DFT results

Compound	Space group	Functional	Remark	Highest optical phonon frequency at Γ [cm-1]
BaGa2O4	P63	r²SCAN	without LO-TO splitting	802
C13H9MnNO5	Imma, No. 74	r2SCAN+rVV10	has imaginary modes; without LO-TO splitting	3267
CaAl2S4	Fddd	r²SCAN	without LO-TO splitting	529
KSrBe2(BO3)2F	P63/m, No. 176	r²SCAN	without LO-TO splitting	1270